Calculated properties

the splitting of surface-bound CH3CH2I into surface-bound CH2CH2I and one H adatom on Ru(0001) with C6H5C2H5 preadsorbed at an areal density of 1.3 nm⁻² (1.59 nm² cell, PhEt: ethylbenzene) was studied in optB88-vdW//rev-vdW-DF2 (remark: the same calculation in rev-vdW-DF2 missed its lab check on clean surfaces' barriers; a reactant or product has no intact minimum; the clean surface's cell may differ in width; the clean surface's value is doubtful; further bonds break past the saddle), where its ΔΔE_TS (covered − clean, each vs. gas phase) equals 0.19 eV.
the reaction Rh(acac)(cod)* → Rh(cod)* + acac* on Rh(111) precovered with 4.5 C2H5 per nm² (1.57 nm² cell, acac: acetylacetonate, cod: 1,5-cyclooctadiene) was studied in r2SCAN+rVV10//rev-vdW-DF2 (remark: the same calculation in rev-vdW-DF2 missed its lab check on clean surfaces' barriers; the barrier may be too high, as the path starts above the reactants' lowest state; the slab's lower magnetic state isn't used; it binds differently on the clean surface; the clean surface's value is doubtful), where its ΔΔE_TS (covered − clean, each vs. gas phase) equals 2.87 eV.
Within RPBE//rev-vdW-DF2, N2H4* dissociation into NH2NH* + H* on the Mo(110) surface at an acac coverage of 2.3 nm⁻² (1.75 nm² cell, acac: acetylacetonate) (remark: the layer has a lower arrangement that the search missed; the clean surface's cell may differ in width) is found to have a ΔΔE_TS (covered − clean, each vs. gas phase) of 0.61 eV.
the surface reaction HCOOH(ads) → CHOH(ads) + O(ads) on Ir(111) precovered with 1.2 ethylcyclopentadienyl groups per nm² (1.61 nm² cell) was studied in optB88-vdW//rev-vdW-DF2 (remark: the same calculation in rev-vdW-DF2 missed its lab check on clean surfaces' barriers; the clean surface's cell may differ in width), where its ΔΔE_TS (covered − clean, each vs. gas phase) equals -0.10 eV.